Simulation summary

formula	case	method	remark	electric quadrupole interaction constant C_Q(⁶⁷Zn) [MHz]
a-In–Ga–Zn–O with cation ratio In:Ga:Zn = 1:3:6	Zn atom (bonded to 4 O at 1.91 to 2.02 Å) (the higher in coupling of 2 such), quenched sample no. 1, free of defects	r²SCAN with semicore states	such values missed their lab check; a learned potential made the glass; the sign means little, as η is near 1	16.3